1. reaction Ir(hfac)(CO)2* → Ir(CO)2* + hfac* on Ir(211) precovered with 2.2 B per nm², 1.82 nm² cell, hfac: hexafluoroacetylacetonate: rev-vdW-DF2 (remark: this method missed its lab check on clean surfaces' barriers; DFT didn't follow the whole path) intrinsic activation energy of the surface step, from the adsorbed reactant 0.85 eV, apparent activation energy relative to the gas-phase reactant -2.50 eV
2. HCOOH(ads) → CHOH(ads) + O(ads) on Mo(110) at a CH2CHCHCH2 precoverage of 1.8 nm⁻², 1.12 nm² surface supercell: r2SCAN+rVV10//rev-vdW-DF2 (remark: the same calculation in rev-vdW-DF2 missed its lab check on clean surfaces' barriers; the layer has a lower arrangement that the search missed; the barrier may be too high, as the path starts above the reactants' lowest state) intrinsic activation energy of the surface step, from the adsorbed reactant 0.47 eV, ETS − E(separately adsorbed products) 1.84 eV, transition-state destabilisation relative to the clean surface, both energies referenced to the gas (positive = less stable) 0.15 eV
3. reaction Ru(tmm)(CO)3* → Ru(tmm)(CO)2* + CO* on Ru(0001) precovered with 7.5 CO per nm², 1.59 nm² cell, tmm: trimethylenemethane: rev-vdW-DF2 (remark: this method missed its lab check on clean surfaces' barriers; an earlier saddle may be higher) intrinsic activation energy of the surface step, from the adsorbed reactant 0.05 eV, apparent activation energy relative to the gas-phase reactant -2.66 eV
4. CH3CHCH2(a) → CH3CHCH(a) + H(a) on the Rh(100) facet: RPBE//rev-vdW-DF2 intrinsic activation energy of the surface step, from the adsorbed reactant 0.44 eV, apparent activation energy relative to the gas-phase reactant 0.04 eV